Simulation summary

- clean InAs(110) surface, surface As atom (bonded to 3 In, and to Ti of the adsorbate; 0.4 Å below the adsorbate-free surface's top heavy atom) beside the adsorbed product of the step TiCl4 → TiCl3* + Cl*, adsorbate coverage of 0.64 per nm²: r2SCAN ΔSCF on r2SCAN+rVV10 geometries (remark: its lab check passed, but had no case like this; the product may have lower forms) arsenic 3d5/2 core-electron binding energy shift (ΔCEBE) from the same level in the substrate 0.30 eV, initial-state contribution to the substrate-referenced arsenic 3d5/2 binding-energy shift 0.12 eV, final-state (screening) contribution to the As 3d5/2 binding energy shift from the substrate line 0.18 eV